monocarboaluminate (Ca₄Al₂(CO₃)(OH)₁₂·5H₂O) by r2SCAN and r2SCAN+rVV10 → electronic part of the relative permittivity (εel) 2.50, vibrational part of the static dielectric constant 3.85, RI 1.58, birefringence 0.032, reflectance R (hν < Eg) 0.051, αel 32.9 Å³ per formula unit